Calculated properties

bare Mo(110) surface, surface Mo atom (bonded to H and 10 Mo; level with the adsorbate-free surface's top heavy atom; one of 3 alike) beside adsorbed atomic H, surface coverage 0.89 nm⁻²
functional: r²SCAN on r²SCAN+rVV10 geometries
Bader charge of Mo (ground state): 0.09 e
Bader charge of Mo (with the core hole, counting its charge): -0.34 e
range of the initial-state Mo 3d5/2 shifts over the like atoms (highest less lowest): 0.05 eV

clean m-HfO2(-111), Mo atom (in F5Mo; bonded to 5 F, and to 2 O of the surface) of reacted MoF6 (split into F5Mo (on Hf and O) and F (on Hf)), surface coverage 0.76 nm⁻²
functional: r²SCAN on r²SCAN+rVV10 geometries
remark: other products may be lower
Bader charge of Mo (ground state): 3.03 e

intermetallic RuTi (Pm-3m, #221), Mo diffusing by the vacancy mechanism, replacing ruthenium, with a ruthenium-site vacancy as its partner
functional: r²SCAN
Bader charge of Mo (at the transition state): -0.92 e
magnetic moment of Mo (at the transition state): 0.0 μB
relaxation volume (at the transition state): 3.9 Å³
shortest Mo-Ti distance (at the transition state): 2.65 Å
shortest Mo-Ru distance (at the transition state): 3.04 Å

one Mo atom on free-standing monolayer 1H-MoS2 with a vacancy of one Mo and three of its S neighbours (cut from the upper face), relaxed adsorption configuration, approached from below
functional: r²SCAN+rVV10
Bader charge of Mo: 0.85 e
Hirshfeld moment of Mo: 0.34 μB
net spin moment: 0 μB
shortest Mo-S distance: 2.33 Å
shortest Mo-Mo distance: 2.96 Å

α-SiO2(0001) (quartz) with 9.7 geminal Si–OH groups per nm², Mo atom (bonded to O and 4 Cl, and to O of the surface) of intact adsorbed MoOCl4, surface coverage 0.70 nm⁻²
functional: r²SCAN on r²SCAN+rVV10 geometries
remark: less sure, as electrons probably drifted into a level that the hole pulls down
Bader charge of Mo (with the core hole, counting its charge): 2.05 e
adsorbate's gain of Bader electrons with the core hole (which overstates the charge transfer): 0.17

excess Mo atom in non-crystalline Ga2O3, in the +5 charge state, mean over the most stable site of each cell
functional: r²SCAN
remark: a learned potential made the glass
Bader charge of Mo: 2.58 e
net spin moment: 1 μB

Mo adatom on a free-standing 1T-PtSe2 monolayer containing a single top-layer Se vacancy, where the adatom comes to rest after approaching the upper face
functional: r²SCAN+rVV10
Bader charge of Mo: 1.03 e
Hirshfeld moment of Mo: 2.01 μB
net spin moment: 2 μB
shortest Mo-Pt distance: 2.48 Å

one Mo atom on free-standing graphene with a six-atom hole (one ring), where it lands
functional: r²SCAN+rVV10
Bader charge of Mo: 1.26 e
shortest Mo-C distance: 2.19 Å

bare Ru(0001) surface, Mo atom (bonded to 5 C, and to 4 Ru of the surface) of intact adsorbed Mo(C6H6)2, surface coverage 0.99 nm⁻²
functional: r²SCAN on r²SCAN+rVV10 geometries
remark: partly dissociated, with a bond stretched by over 18%; at best metastable, as a reacted form is lower
Bader charge of Mo (ground state): 0.98 e
Bader charge of Mo (with the core hole, counting its charge): 0.56 e
adsorbate's gain of Bader electrons with the core hole (which overstates the charge transfer): 1.22

Si(110), with one H on each top Si atom, Mo atom (in Cl2HMoO2; bonded to 2 O, H and 2 Cl) of reacted MoO2Cl2 (turned into Cl2HMoO2 (with H from the slab, on Si)), coverage 0.80 per nm²
functional: r²SCAN on r²SCAN+rVV10 geometries
remark: other products may be lower; less sure, as electrons probably drifted into a level that the hole pulls down
Bader charge of Mo (with the core hole, counting its charge): 1.89 e
adsorbate's gain of Bader electrons with the core hole (which overstates the charge transfer): 0.72

excess Mo atom in non-crystalline GeO2, in the 0 charge state, mean over the most stable site of each cell
functional: r²SCAN
remark: a learned potential made the glass
Bader charge of Mo: 2.30 e
net spin moment: 2 μB

2H-MoS2 (P63/mmc), interstitial H, 2H polytype, at the measured lattice, charge +1, atom: Mo with 6 S at 2.37 to 2.42 Å, 3.4 Å from the defect
functional: r²SCAN
Bader charge of Mo (ground state): 1.23 e
change in the Bader charge of Mo (from the perfect crystal): -0.01 e

lone Mo atom on a substrate-free pristine hexagonal bilayer SiO2 membrane, at its adsorption site
functional: r²SCAN+rVV10
Bader charge of Mo: 0.08 e
Hirshfeld moment of Mo: 5.77 μB
net spin moment: 6 μB
shortest Mo-O distance: 3.63 Å
shortest Mo-Si distance: 4.31 Å

hydroxylated (001) surface of anatase TiO2 with 4.7 terminal OH groups per nm², Mo atom (in F5Mo; bonded to 5 F, and to O of the surface) of reacted MoF6 (split into F5MoO (with O from the slab, on Ti) and F (on Ti)), surface coverage 0.78 nm⁻²
functional: r²SCAN on r²SCAN+rVV10 geometries
remark: the real surface's full reconstruction is left out; other products may be lower; less sure, as electrons probably drifted into a level that the hole pulls down
Bader charge of Mo (with the core hole, counting its charge): 2.71 e
adsorbate's gain of Bader electrons with the core hole (which overstates the charge transfer): 0.90

one Mo interstitial in carbon-doped oxide (SiCOH) with one in four bridges being CH2, in charge state +1, mean value across supercells
functional: r²SCAN
remark: the glass is a bond-switching model; an electronic state is unsure
Bader charge of Mo (at the transition state of migration): 0.90 e
net spin moment (at the transition state of migration): 5 μB
distance from Mo to its nearest atom (at the transition state of migration): 2.15 Å
strain energy of the glass (at the transition state of migration): 0.65 eV

hydroxylated h-La2O3(0001) with 10.0 OH nm⁻², Mo atom (in ClMoO2; bonded to 2 O and Cl, and to 2 O of the surface) of the adsorbed product of the step O-H* + MoO2Cl2 → O-MoO2Cl* + HCl, surface coverage 0.83 nm⁻²
functional: r²SCAN on r²SCAN+rVV10 geometries
remark: one of several forms of this termination; the surface is metastable, as it has a lower form; the product may have lower forms
Bader charge of Mo (ground state): 2.60 e